With DFT-PBEsol, we obtain for Al$_{4}$PAs$_{3}$ (Pmm2) (uniaxial strain ∥ [001]: -3%) a computed E$_{g}$^dir of 1.073 eV.